Within HSE, As_Ga near the Al₂O₃/In₀.₅Ga₀.₅As(001) heterointerface on the cation-terminated face (In₀.₅Ga₀.₅As side of interface 1 (upper cation-terminated (001) face, against Al₂O₃), 3.1 Å deep, coordinated by 4 As) (remark: one site in one model; this method missed its lab check) is found to have an isotropic hyperfine coupling constant A_iso of the 75As nucleus with the most spin density, charge state +1 of 275.5 MHz.